DFT results

- Si in place of Hf in a stack of (010) monoclinic HfO2 between (001) TiN electrodes, within the monoclinic HfO2 layer, d = 3.1 Å from the electrode's outermost plane, interface 1, 7 O neighbours, 9.4×10¹³ cm^-2: LAK (remark: one site in one model; includes another atom's leaving its site) change in the electrode's Bader electron count caused by the defect 0.04, Q_Bader(Si) 3.35 e